formula  symmetry  system  theory  remark  result
tetragonal INpO  P4/nmm  Te substitutional on I, 1 out of 8  HISS  -  total spin moment per cell 31 μB; largest atomic spin magnetic moment 3.445 μB
Hf3S4Se6Zr2  -  Sb substitutional on Hf (next to 6 Se) in a sheet, 1 out of 6  LDA  doubtful  total spin moment per cell 0.221 μB; largest atomic spin magnetic moment 0.028 μB
orthorhombic CdCu2S4Si  Pmn21  As substitutional on Si, 1 out of 4  GGA-PBEsol  doubtful  total spin moment per cell 0.299 μB; largest atomic spin magnetic moment 0.040 μB
monoclinic BaO4Te  P21/c  P substitutional on O (site 2 of 4), 1 out of 32  r²SCAN  -  total spin moment per cell 1 μB; largest atomic spin magnetic moment 0.547 μB
tetragonal CaMoO4  I41/amd  neutral Mo vacancy defect, 48 atoms per supercell  r2SCAN+rVV10  -  total spin moment per cell 6 μB; largest atomic spin magnetic moment 1.412 μB
cubic Fe7GaN2  Fm-3m  neutral N vacancy defect, 40 atoms per supercell  GGA-PBEsol  doubtful  total spin moment per cell 45.33 μB
monoclinic O4WZn  P2/c  Fe substitutional on W, 1 out of 4  SOGGA  -  total spin moment per cell 2 μB; largest atomic spin magnetic moment 1.601 μB
TeAs2  P-3m1  neutral As vacancy (site 1 of 3), 63-atom cell  r2SCAN+D3(BJ)  doubtful  total spin moment per cell 0.495 μB; largest atomic spin magnetic moment 0.025 μB
monoclinic Ga2S3  Cc  Pb substituting for Ga (site 2 of 2), 1 in 12  r2SCAN+rVV10  -  total spin moment per cell 1 μB; largest atomic spin magnetic moment 0.246 μB
cubic NiO6OsTl2  Fm-3m  Ga substitutional on Ni, 1 out of 4  r²SCAN  not the ground state; doubtful: the moment doesn't fit the electron count, so bands are partly filled on this k-mesh  total spin moment per cell 7.219 μB; largest atomic spin magnetic moment 1.754 μB
orthorhombic O5Ta2  Pmmn  Cr substitutional on Ta, x_Cr = 6.25%  r²SCAN  -  total spin moment per cell 1 μB
MgIn2Se4  P-42m  neutral Mg vacancy, 28-atom cell  r²SCAN  -  total spin moment per cell 2 μB; largest atomic spin magnetic moment 0.353 μB
cubic Al6Ca4O13  I-43m  Hg substitutional on Al, 1 out of 12  WC  -  total spin moment per cell 1 μB; largest atomic spin magnetic moment 0.158 μB
orthorhombic CaCl2  Pnnm  Y substitutional on Ca, 1 out of 8  LDA  -  total spin moment per cell 0.976 μB; largest atomic spin magnetic moment 0.728 μB
bixbyite O3Y2  -  H substitutional on O, 1 out of 24  GGA-PBEsol  -  total spin moment per cell 1 μB; largest atomic spin magnetic moment 0.057 μB
tetragonal Ba3N2NiO  P4/mmm  neutral Ba interstitial, 28 atoms per supercell  r²SCAN  -  total spin moment per cell 6 μB; largest atomic spin magnetic moment 1.029 μB